First-principles data

Formula, Symmetry, System, Theory, Remark, Maximum long-time d-shell magnetic moment in the paramagnetic phase [μ_B], Maximum short-time (τ = 0) d-shell moment [μ_B]
LiFeW2O8, "C2/c, No. 15", "Ti_Fe defect, 1 in 4", PBEsol+DMFT, not the ground state, 4.706, 4.737